crystal  space group  system  functional  remark  average electron effective mass [m_e]
ZnCd2BeTe4  No. 8  -  HSE06  -  0.13
Sr2AlGeP  P21/m  -  HISS  -  0.47
IrKS2  No. 166  -  optB86b-vdW  -  0.40
TeSe2  No. 12  atomically thin sheet, 2 ML  LDA  -  0.23
Ca2SnTe3  Immm  -  r²SCAN  -  0.13
As4Te3S3  No. 8  -  LDA  doubtful  0.24
MgSrBaAs2  No. 36  -  MS1  -  0.36
Cs4CuAgAs2  C2/m  -  MS-PBEl  doubtful  0.38